Simulation summary

Ca3PtSi3 [#12], (20-1) surface plane, top layer Ca, then Ca and CaSi by r²SCAN -> direction-averaged surface stress (tensile positive) 0.7 N/m
alpha-phosphorus(V) nitride [#15], (100) surface plane, top layer PN2, then PN, PN2 and N by r²SCAN -> surface energy 0.91 J/m2